Computed values

Formula & Space group & System & Functional & Remark & WF [eV] \\
\hline
Ti2W & P21/m & (0 1 0) surface, thickness t = 6.7 Å & r2SCAN meta-GGA & - & 4.6 \\
MgScCu2Ga2 & P-3m1 & (11-20) surface, thickness t = 6.4 Å & r2SCAN+D3(BJ) & - & 4.4 \\
MgGa2SiN4 & I-42m & (1 0 0) surface, thickness t = 4.5 Å & DFT (PBEsol) & - & 5.7 \\
ZrPtGe & P63mc & (11-20) surface, thickness t = 8.6 Å & r2SCAN meta-GGA & - & 4.5 \\
Nb2CSTe & P3m1 & ultrathin sheet, 3L & optB88-vdW & doubtful & 6.0 \\
TaNb2W2Mo & - & film with its surfaces parallel to the (100) planes, film thickness ~10 Å, plane indexed on the ordered lattice, Al replacing the outermost Mo atoms & BLYP & - & 2.9 \\
HfZrCSb & P-3m1 & (11-20) surface, thickness t = 8.5 Å & HSE12s & - & 4.0 \\
Hf3NbCN2 & I4mm & (1 0 0) surface, thickness t = 11.2 Å & BEEF-vdW & - & 3.4 \\
Mg2Hf2Ti & I4/mmm & (1 1 0) surface, thickness t = 4.2 Å & r2SCAN+SOC & - & 3.6 \\
TiWCu & - & film with its surfaces parallel to the (100) planes, film thickness ~8 Å, plane indexed on the ordered lattice, Ag replacing the outermost Cu atoms & N12 & doubtful & 3.6 \\
Ba2AgCu & P21/m & (0 1 0) surface, thickness t = 9.3 Å & DFT (PBEsol) & - & 2.6 \\
Hf2Ni3Cu4 & C2/m & (0 0 1) surface, thickness t = 18.1 Å & r2SCAN meta-GGA & - & 4.8 \\